| compound | case | method | remark | valence band maximum relative to the vacuum above [eV] | conduction band minimum relative to the vacuum above [eV] |
|---|---|---|---|---|---|
| bilayer In2S3 in the α-In2Se3 structure with oppositely polarized layers (tetrahedral sides inward, AcBbA BcCaB stacking) | at -2% biaxial strain, sites lettered from the bottom, anions in capitals | LDA | not checked against measurements; a layer's own planes slip at some shifts, so it may keep its form only by symmetry | -7.042 | -6.108 |